DFT results

tetragonal PtRhW (1 1 0) surface (I4mm, No. 107), film thickness 5.8 Å / vdW-DF2 / work function: 5.33 eV
monoclinic AgCsS3 (C2/c, No. 15) / HSE06 / volume: 30.8 Å³ per atom